Computed values

- CdGeO3 (cadmium metagermanate) in C2/c, #15: HSE calculated energy band gap 3.26 eV
- NaYMgMoO6 in P21, #4: HSE calculated energy band gap 4.08 eV
- NOF (nitrosyl fluoride) in P212121, #19: HSE calculated energy band gap 4.88 eV
- CdZn4O5 in I-4m2, #119: DD-RSH-CAM with spin-orbit coupling calculated energy band gap 2.90 eV
- Ga4GeSb2Se in I-42m, #121: HSE calculated energy band gap 0.66 eV
- La5P4Te in Immm: r2SCAN+rVV10 calculated energy band gap 0.00 eV
- BaMo2O4(AsO4)2 in P21/c: HSE calculated energy band gap 4.43 eV
- MgBeSi2P4 in I-4, #82: HSE calculated energy band gap 1.96 eV